compound & system & method & remark & result \\
\hline
amorphous In-Zn oxide (In:Zn = 5:1) & In atom (bonded to 5 O at 2.05 to 2.20 Å), defect-free, quenched sample 3 & HSE06 on r2SCAN geometries & such values missed their lab check, which had only other elements; a learned potential made the glass; the sign means little, as η is near 1 & QCC C_Q for In-115 164 MHz \\
amorphous In-Zn-O with In:Zn = 2:1 & In atom (bonded to 6 O; to 5 O without the defect; 3.46 Å from the defect) at an O vacancy (charge 0; the missing O was bonded to 1 In and 2 Zn; nearest metals Zn at 1.7 Å, In at 1.8 Å, Zn at 2.4 Å, In at 3.5 Å and In at 3.5 Å) & LAK on r2SCAN geometries & such values missed their lab check, which had only other elements; a learned potential made the glass; includes a lasting rearrangement of the glass & QCC C_Q for In-115 -266 MHz \\
amorphous mixed oxide of indium, gallium and zinc in the atomic proportions 3:1:1 & In atom (bonded to 6 O; 3.53 Å from the defect) at an O vacancy holding two H (charge 0; as two H on metals; the missing O was bonded to 4 In; nearest metals In at 2.1 Å, In at 2.2 Å, In at 2.4 Å, In at 2.6 Å and In at 3.8 Å) & HSE06 on r2SCAN geometries & such values missed their lab check, which had only other elements; a learned potential made the glass; the structure isn't a minimum in HSE06 & QCC C_Q for In-115 266 MHz \\
amorphous mixed oxide of indium, gallium and zinc in the atomic proportions 10:1:1 & In atom (bonded to 6 O; 3.97 Å from the defect) at an O vacancy with one H 3.3 Å away (charge -1; as H on metal; the missing O was bonded to 2 Ga and 1 Zn; the metals nearest to the vacant site are Ga at 1.6 Å, In at 2.0 Å, Ga at 2.2 Å, Zn at 3.3 Å and In at 3.7 Å) & r²SCAN & such values missed their lab check, which had only other elements; a learned potential made the glass; it may ionize in a larger cell; metals trap two of the electrons, and in HSE06 such forms are almost never as stable as charge +1; includes a lasting rearrangement of the glass & QCC C_Q for In-115 57 MHz; quadrupole asymmetry parameter η 0.74 \\
amorphous mixed oxide of indium, gallium and zinc in the atomic proportions 3:1:2 & In atom (bonded to 5 O and 1 H; to 6 O without the defect; 2.25 Å from the defect) at an O vacancy holding two H (charge 0; as two H on metals; the missing O was bonded to 4 In; nearest metals In at 2.1 Å, In at 2.2 Å, In at 2.5 Å, In at 2.5 Å and Ga at 3.6 Å) & HSE06 on r2SCAN geometries & such values missed their lab check, which had only other elements; a learned potential made the glass; the sign means little, as η is near 1 & QCC C_Q for In-115 -166 MHz \\
amorphous mixed oxide of indium, gallium and zinc in the atomic proportions 2:3:1 & In atom (bonded to 5 O; to 4 O without the defect; 3.90 Å from the defect) at an O vacancy (charge 0; the missing O was bonded to 2 Ga and 1 Zn; nearest metals Ga at 0.9 Å, Ga at 2.0 Å, Zn at 2.2 Å, Zn at 2.9 Å and Ga at 3.2 Å) & r²SCAN & such values missed their lab check, which had only other elements; a learned potential made the glass; includes a lasting rearrangement of the glass & QCC C_Q for In-115 -269 MHz; quadrupole asymmetry parameter η 0.81 \\
amorphous In-Ga-O with In:Ga = 3:1 & In atom (bonded to 6 O; 3.51 Å from the defect) at an O vacancy (charge +2; the missing O was bonded to 3 In and 1 Ga; nearest metals In at 2.1 Å, Ga at 2.4 Å, In at 2.5 Å, In at 2.7 Å and Ga at 3.3 Å) & r²SCAN & such values missed their lab check, which had only other elements; a learned potential made the glass & QCC C_Q for In-115 -231 MHz; quadrupole asymmetry parameter η 0.27 \\
amorphous In-Ga oxide (In:Ga = 1:1) & In atom (bonded to 7 O; to 6 O without the defect; 3.15 Å from the defect) at an O vacancy with one H 3.0 Å away (charge +1; as H on metal; the missing O was bonded to 2 In and 2 Ga; the metals nearest to the vacant site are In at 2.2 Å, Ga at 2.4 Å, Ga at 2.4 Å, In at 2.8 Å and Ga at 3.4 Å) & LAK on r2SCAN geometries & such values missed their lab check, which had only other elements; a learned potential made the glass & QCC C_Q for In-115 -227 MHz \\
amorphous In$_{2}$O$_{3}$ & In atom (bonded to 6 O; 3.22 Å from the defect) at an O vacancy holding two H (charge 0; as two H on metals; the missing O was bonded to 3 In; nearest metals In at 2.2 Å, In at 2.3 Å, In at 2.4 Å, In at 3.2 Å and In at 3.2 Å) & LAK on r2SCAN geometries & such values missed their lab check, which had only other elements; a learned potential made the glass & QCC C_Q for In-115 269 MHz \\
amorphous mixed oxide of indium, gallium and zinc in the atomic proportions 1:1:2 & In atom (bonded to 5 O; to 6 O without the defect; 2.39 Å from the defect) at an O vacancy (charge +2; the missing O was bonded to 1 In and 2 Ga; nearest metals Ga at 1.8 Å, In at 2.4 Å, Ga at 2.7 Å, Ga at 3.2 Å and In at 3.6 Å) & r²SCAN & such values missed their lab check, which had only other elements; a learned potential made the glass & QCC C_Q for In-115 -202 MHz; quadrupole asymmetry parameter η 0.82 \\
a-InGaZnO$_{4}$ obtained at a quenching rate of 3 K ps⁻¹ & In atom (with a share of the trapped electrons; neighbours O at 2.07, 2.14, 2.20, 2.28 and 2.43 Å; nearest metal In at 2.85 Å; 1.89 Å from the defect) at an O vacancy with one H 2.9 Å away (charge -1; as H on metal; the missing O was bonded to 3 In; the metals nearest to the vacant site are In at 1.9 Å, In at 1.9 Å, In at 2.0 Å, Zn at 2.9 Å and Ga at 3.5 Å) & LAK on r2SCAN geometries & such values missed their lab check, which had only other elements; a learned potential made the glass; metals trap two of the electrons, and in HSE06 such forms are almost never as stable as charge +1; includes a lasting rearrangement of the glass; the sign means little, as η is near 1 & QCC C_Q for In-115 -118 MHz; quadrupole asymmetry parameter η 0.97 \\
amorphous In-Ga-O with In:Ga = 2:1 & In atom (bonded to 5 O; to 6 O without the defect; 3.33 Å from the defect) at an O vacancy (charge +2; the missing O was bonded to 3 In; nearest metals In at 1.8 Å, In at 2.1 Å, In at 2.5 Å, In at 3.3 Å and Ga at 3.3 Å) & LAK on r2SCAN geometries & such values missed their lab check, which had only other elements; a learned potential made the glass; includes a lasting rearrangement of the glass & QCC C_Q for In-115 -177 MHz \\